Calculated properties

ordered Pb$_2$CdSe$_{1.5}$S$_{1.5}$ (C2) by SevenNet-0 (machine-learned potential) (remark: doubtful: the cell and its end members may not have kept one structure) → mixing energy relative to Pb$_2$CdS$_3$ and Pb$_2$CdSe$_3$ in the Immm structure 5.234 meV per atom